| Compound | Symmetry | Functional | Result |
|---|---|---|---|
| As4ClKO6 | P6/mmm, hexagonal | r2SCAN0 | computed minimum direct energy gap 5.874 eV |
| Al6AsN2P2Sb | P1, triclinic | DFT-HSE06 | formation energy per atom -0.63 eV per atom |